DFT results

| compound | space group | system | theory | remark | theoretical band gap E_g [eV] |
|---|---|---|---|---|---|
| Fe6InSb (iron indium antimonide) | P4/mmm | (001) plane strained biaxially by +2.4% | HSE12 | - | 0.00 |
| VCuCd2 intermetallic | P4/mmm | - | GGA-PBEsol | not the ground state | 0.00 |